DFT results

BaSi3P2Se4 (C2) was studied in an optimally tuned hybrid (PBE-based), where its SR exact-exchange weight from optimal tuning equals 34.4 % and its spatial spread of the Wannier orbital on which the hybrid functional is tuned equals 2.65 Å².
Within DFT (r2SCAN), Cs2LiAsO4 (I-4) is found to have a ρ of 4.77 g/cm³, a decomposition energy (negative if stable) of 34 meV/atom and a cohesive energy (E_coh) of 4.03 eV per atom.
monoclinic Y3Pt3Ga8 (No. 12) was studied in DFT (r2SCAN), where its average volume per atom equals 18.0 Å^3/atom.
Within DFT (r2SCAN), monoclinic Sc3Ta2N6 (No. 12) is found to have a magnetization M of 0.00 μB per atom.